First-principles data

crystal	symmetry	case	theory	remark	result	measured
hexagonal intermetallic Sc4CdPb	P-6m2	-	PBEsol	-	mean density of states in a window of roughly ±0.2 eV centred on EF 1.397 states/eV per atom	-
hexagonal ordered Mo0.5W0.5S2	P-6m2	neutral molybdenum antisite on the sulfur site (next to 3 Mo), under -1% of biaxial strain in the (0001) plane, 24-atom cell, from the pure elements	MACE-MPA-0 (machine-learned potential)	doubtful: it includes the strain energy of another functional's geometry	formation energy 4.2 eV	-
orthorhombic intermetallic Fe3Co	Cmmm	(010) facet, 5.9 Å film	PBE	-	magnetic moment per atom 2.4 μB per atom	-
rhombohedral ordered Sc0.75In0.25N	R-3m	-	PBE	-	lattice constant a 3.240 angstrom; lattice constant c 31.45 angstrom; density ρ 5.328 g/cm³; avg. NN distance rNN 2.270 angstrom; minimum atomic pair distance r_min 2.249 angstrom	-
hcp titanium	-	(10-10) facet, 15.1 Å film	PBEsol	-	specific surface energy 2.2 J/m2	Ti (P63/mmc): mean surface energy = 1.7 J/m²
orthorhombic ordered BiOCl0.75Br0.25	Amm2	2D slab, 2 layers	MACE-MPA-0+D3(BJ) (machine-learned potential)	-	cleavage energy Ecl 0.3 J/m2	-
TiCrO4	Pmn21	(100) surface, 5.8 Å film	PBEsol	-	avg. NN distance rNN 1.764 angstrom; distance between the top and bottom atomic planes of the slab 4.841 angstrom; minimum atomic pair distance r_min 1.681 angstrom	-
rhombohedral ordered In0.5GaAl0.5O3	R3	zinc incorporated on the indium sublattice, 1 in 4	MACE-MPA-0 (machine-learned potential)	-	energy of substitution 1.1 eV	-
IrPd	P4/mmm	-	PW91	-	V/N 15 A^3/atom	-
intermetallic LiPt	-	(11-20)-cut slab, about 8 Å thick	PBE	-	mean density of states in a window of roughly ±0.2 eV centred on EF 0.533 states/eV per atom	-
rutile-type iridium oxide	-	(100) facet, 6.8 Å film	PBE	-	mean density of states in a window of roughly ±0.2 eV centred on EF 0.830 states/eV per atom	-
trigonal NiGa2S4 (nickel gallium sulfide)	P-3m1	2D slab, 2 layers	rev-vdW-DF2	-	workfunction 4.6 eV	-